Simulation summary

Task: estimate the GGA-PBEsol result for CaLaPt2Ni6B2 (P6/mmm) (+2% biaxial strain in the (0001) plane).
Answer: atomic volume 13.6 A^3/atom

Task: estimate the r²SCAN result for NbRh4Al (F-43m).
Answer: calculated energy band gap 0.00 eV

Q: What does mBEEF give for tetragonal CS<sub>2</sub> (P4<sub>2</sub>/mnm) (ε<sub>biax</sub> = +2.25% in the (001) plane) (remark: doubtful)?
A: The hole effective mass m<sub>h</sub>* harmonically averaged over directions is 1.437 m₀.

Task: estimate the rev-vdW-DF2 result for rhombohedral Bi<sub>3</sub>InSe<sub>6</sub> (R3m).
Answer: atomic volume 28.1 A^3/atom

Q: What does GGA-PBEsol give for TiCoGe (P-62m) (at 5 GPa)?
A: The reflectance R at λ = 589 nm is 55.93 %, the refractive index at 589 nm is 3.578, the extinction coefficient k at 589 nm is 3.393, the refractive index at 193 nm is 1.737 and the extinction coefficient k at 193 nm is 2.052.

Task: estimate the GGA-PBEsol result for monoclinic MgLi<sub>2</sub>SiS<sub>4</sub> (C2).
Answer: calculated energy band gap 3.32 eV

Q: What does GGA-PBEsol give for tetragonal Ni<sub>2</sub>N (P4<sub>2</sub>/mnm)?
A: The formation energy from the elements is 0.12 eV/atom.

Task: estimate the BEEF-vdW result for monoclinic Co<sub>4</sub>PdPt (Cm).
Answer: total magnetic moment per atom 1.26 μB/atom

Q: What does LDA give for orthorhombic Pd<sub>3</sub>Co<sub>2</sub> (Cmmm) (all spins aligned parallel)?
A: The atomic volume is 12.8 A^3/atom.

Q: What does r²SCAN give for tetragonal SrMg<sub>2</sub>InGe (I4mm) (at 4.5 GPa)?
A: The lattice constant a is 4.440 Å, the c is 11.86 Å, the density ρ is 4.595 g/cm3, the mean NN distance is 2.810 Å, the shortest Mg–X distance (X in the first shell) is 2.702 Å and the distance from Mg to its farthest first-shell neighbor is 3.140 Å.

Task: estimate the GGA-PBEsol result for hexagonal Zr<sub>2</sub>CrN (P6<sub>3</sub>/mmc) (remark: not the ground state).
Answer: total magnetic moment per atom 0.49 μB/atom

Q: What does r²SCAN give for tetragonal LuCu<sub>4</sub> (I4/m)?
A: The C33 is 111.7 GPa, the C44 is 46.68 GPa, the ν<sub>H</sub> is 0.374, the v<sub>L</sub> (polycrystal) is 3.906 km s⁻¹, the polycrystalline transverse sound velocity is 1.749 km s⁻¹ and the elastic-constant Debye temperature T<sub>D</sub> is 242.6 K.